FePTe3, neutral vacant P site in a sheet, 30-atom cell
functional: DFT-r2SCAN
remark: doubtful: the moment doesn't fit the electron count, so bands are partly filled on this k-mesh
net spin moment of the cell: 6.783 μB
largest spin moment on one atom: 1.373 μB